DFT results

formula & symmetry & method & result & expt. \\
\hline
Y2FeCrO6 & P21/c & r2SCAN+U & theoretical density 5.70 g/cm³; formation energy ΔE_cp relative to the most competing phases 3 meV per atom & - \\
FrCs2Bi & Fm-3m & r2SCAN+rVV10 & cell volume per atom 50.1 Å³ per atom & - \\
LaFeZn4 & P63/mmc & r²SCAN & maximum local magnetic moment 2.87 Bohr magnetons; μ_0M 0.00 T; absolute spin polarisation at the Fermi level 0.0 %; energy gain of the FM state over the most stable alternative spin configuration -7 meV per magnetic atom & - \\
barite-type CsClO4 & - & r²SCAN & theoretical density 3.32 g/cm³; formation energy ΔE_cp relative to the most competing phases 16 meV per atom; cohesive energy E_c 2.98 eV per atom & density = 3.327 g/cm³ (H0_2) \\